DFT results

Q: What does PBEsol ΔSCF on r2SCAN+rVV10 geometries give for a surface Ru atom (bonded to 2 H and 9 Ru; 1.2 Å below the adsorbate-free surface's top heavy atom) beside the adsorbed product of the step H2 → H* + H* (H2 dissociates at a bond to H) on O-precovered Ru(0001) (0.25 ML, hcp sites, 2×2) (coverage 0.99 per nm²) (remark: the product may have lower forms)?
A: The Ru 3d5/2 binding energy (referenced to the Fermi level, calibrated to one measured line) is 279.56 eV and the Ru 3d5/2 core-level shift with respect to the substrate line is -0.43 eV.